{"compound": "hexagonal HfV6Ge6", "space_group": "P6/mmm", "system": "W_V defect, 1 of 18 replaced", "method": "r²SCAN", "unit cell dimension a [angstrom]": 5.162, "length of lattice vector c [angstrom]": 8.396, "doped-site bond distance d_avg, averaged over the 10 nearest neighbours [angstrom]": 2.631, "relative change in mean atomic volume [%]": 0.545}